DFT results

When Cs2 F4 Pt1 (P4/mmm, No. 123) is calculated with hybrid DFT (HSE06), the calculated bandgap is 4.43 eV.

When an interstitial H atom (Hᵢ) in Al8 Re4 Y1 (I4/mmm, No. 139) is calculated with DFT (r2SCAN), the E_b of one added H atom is 0.13 eV, the ΔV on adding one H atom is 1.3 Å^3 and the change in total magnetic moment of the cell on adding one H atom is 0.00 μB.

When SnSe2 (P-3c1) is calculated with r2SCAN+rVV10, the ΔE_f is -0.42 eV atom⁻¹. When SnSe2 (P-3m1) is measured, the formation enthalpy is -124.7 kJ/mol (298 K).

When CdBrCl (Pnma) is calculated with r2SCAN+rVV10, the theoretical density is 4.78 g/cm³, the ΔE vs. competing phases is 12 meV per atom and the atomisation energy per atom is 2.60 eV atom⁻¹.

When the Au1 Ba2 Pt1 (110) surface (Fm3̄m, No. 225) is calculated with DFT-PBE, the workfunction is 2.26 eV.

When Br1 Cs1 I2 (Pnma, No. 62) is calculated with hybrid DFT (HSE06), the calculated bandgap is 2.82 eV.

When the tetragonal WSi₂ (101) surface is calculated with DFT (r2SCAN), the surface energy is 2.27 J/m^2.

When MoC/HfO₂ (2.9 nm)/SiO₂ (0.4 nm) with 1 Al in the cap plane and 2 Ir in the contact plane is calculated with PBEsol interface line-up with HSE06 oxide band edges, the effective work function φ_eff is 4.41 eV.

We ran r2SCAN+rVV10, averaged at 300 K on Tl2SnCl4F2 (C2/m) and found that its mean hole effective mass m_h* is 0.86 m0.

We ran DFT (r2SCAN) on K2ZrO3 (Cmcm) and found that its ΔE_f is -2.68 eV atom⁻¹.

When GeSi:Ga (15% Si, N_Ga = 10^19.8 cm⁻³, T_growth = 575 °C) is calculated with HSE (25% exact exchange in Si, 33% in Ge) defect energies with mass action, the log₁₀ of the hole density in cm⁻³ is 19.80 and the supersaturation of the dopant is -0.222 eV.

When Al2 S4 Sr1 (P2₁/c, No. 14) is calculated with r2SCAN+U ΔSCF, scaled to measurement, the estimated position of the lowest-energy 4f–5d absorption of divalent europium is 2.75 eV.